Calculated properties

DFT-LDA run on polar o-Hf0.5Zr0.5O2 with 6.25% of the cations replaced by Ge, coherently strained (001) film, 0% biaxial, disorder represented by one Hf15Zr15Ge2O64 quasirandom cell, single ferroelectric domain, 1-axis long, 3-axis parallel to the fluorite-referenced polarization (remark: not checked against measurements) finished: e33 = -1.76 C/m2, e31 = -1.82 C/m2, e32 = -1.72 C/m2, e15 = -0.29 C/m2, e24 = 0.85 C/m2